Computed values

Formula; Space group; Case; Theory; a [Å]; b lattice parameter [Å]; Unit-cell edge length c [Å]; ⟨dNN⟩ (dopant site, 6-fold coordination) [Å]; Relative change in volume per atom [%]
lithium manganese iron oxide (Li2MnFeO4); Pmm2; Mg(Li) (site 2 of 2), x_Mg = 25%; DFT-PBEsol; 2.870; 4.154; 5.938; 2.056; 8.447